Migration of the B interstitial in MoN (molybdenum mononitride) (space group Pnma) (relaxed state B sitting on a N site, N expelled, highest migration saddle in the (100) plane, B surrounded by 1 N, host N atoms moved off lattice positions) was studied in r2SCAN, where its lower B vibrational frequency ħω normal to the jump path in a rigid host lattice equals 85 meV and its higher vibrational energy ħω of B perpendicular to the migration path (host atoms fixed) equals 121 meV.